{"compound": "double perovskite Ca2FeWO6", "space_group": "P21/c", "method": "PBE", "E_f [eV per atom]": -2.37}
{"compound": "Mn", "space_group": "P6/mmm", "method": "PBE", "E_f [eV per atom]": 0.13, "experiment": "Mn (β, P4332): formation enthalpy 2 kJ/mol (298 K)"}